Computed values

Q: What does DFT-r2SCAN give for a Co dopant on a Si site (site 3 of 5) in ordered Si₀.₅Ge₀.₅ (Pmm2) (substituted fraction x = 1/16)?
A: The substitution energy is 1.75 eV.

Task: estimate the DFT-r2SCAN result for a Pt dopant on a Si site in SiO₂ (P6₃22) (substituted fraction x = 1/12).
Answer: substitution energy 11.75 eV